Simulation summary

Task: estimate the GGA-PBE result for ordered AlP0.6As0.4 (space group R3m) (uniaxial strain ∥ [0001]: +2%, transverse dimensions constant).
Answer: mean distance to the closest neighbouring atom 2.429 Å, shortest As–neighbor distance in the first coordination shell 2.457 Å and maximum first-shell bond length around arsenic 2.510 Å